First-principles data

[PBE+D3] lithium formate monohydrate (LiCH3O3), at a pressure of 1 GPa: calculated bandgap = 5.29 eV
[GW (G₀W₀@PBE)] ordered Al0.25Ga0.75N [P3m1], under uniaxial strain of -2.25% in the [11-20] direction: calculated bandgap = 3.52 eV [experiment: Al0.25Ga0.75N (alloy): optical gap = 4.2 eV (film, nanostructure, 10 K, approximate absorption edge, waveguide layer in GaN quantum dot heterostructure, photoluminescence excitation)]